DFT results

| Compound | System | Functional | Remark | Result |
|---|---|---|---|---|
| amorphous SiO2 with 4.1 OH per nm² | reaction CoCp(CO)2 → Co(C5H5)(CO)* + CO (CoCp(CO)2 = dicarbonyl(cyclopentadienyl)cobalt) at a full inhibitor layer of (dimethylamino)trimethylsilane (bound by SiMe3(NMe2) + H* → SiC3H9* + C2H7N; 2.8 per nm²), less one molecule per cell,, 1.45 nm² cell, gas at 10 Pa | transition-state theory on HSE06-D3(BJ)//r²SCAN+rVV10 | not checked against measurements; its electronic state is in doubt; no saddle was found; one patch of a glass that a learned potential made; the products lie above the transition state; the slab has a lower form; with estimated vibrations | log10 of the reaction probability at 250 °C -16.1 |
| clean (100)-oriented TiN surface | reaction [C6H5N]H* + WOCl4 → [C6H5N]WOCl3* + HCl at a full inhibitor layer of aniline (bound by aniline → C6H6N* + ½ H2; 4.5 per nm²), less one molecule per cell,, 1.78 nm² cell, gas at 10 Pa | transition-state theory on r²SCAN+rVV10 | not checked against measurements; an upper limit; with estimated vibrations | log10 of the reaction probability at 400 °C 0.0 |